Computed values

Crystal; Functional; Remark; n-type Schottky barrier height [eV]; p-type Schottky barrier height [eV]
TaSi₂/Si (100) metal-semiconductor junction, with Ag segregation; r2SCAN with HSE06 band edges; this method failed its lab check; 0.55; 0.57